zinc-blende SiC, Cl_i by the study of a defect in DD-RSH-CAM (with r2SCAN's lattice and size correction) -> defect's donor level by DD-RSH-CAM, below the conduction-band bottom 0.16 eV, defect's deepest level by DD-RSH-CAM, from the nearer band edge 0.16 eV